iridium monosilicide (IrSi) in No. 62, off-stoichiometric, +0.2 at.% Si / r²SCAN + transition-state theory with r²SCAN vibrations (remark: this method missed its lab check on diffusion in compounds; the perfect crystal would probably distort at 0 K; a lower path may exist; the crystal distorts easily, so it may depend on the cell; may not be converged with the cell's size) / Arrhenius activation energy at 300 °C of the net-transport (not tracer) diffusivity of Ir (along a) 3.16 eV / log10 of the net-transport (not tracer) diffusivity of Ir in cm²/s at 100 °C (along a) -46.1 / log10 of the net-transport (not tracer) diffusivity of Ir in cm²/s at 300 °C (along a) -31.2 / log10 of the net-transport (not tracer) diffusivity of Ir in cm²/s at 400 °C (along a) -27.0 / prefactor of the net-transport (not tracer) diffusivity of Ir (along a) 0.0004 cm²/s / activation volume of the net-transport (not tracer) diffusivity of Ir (along a) 0.74 atomic volumes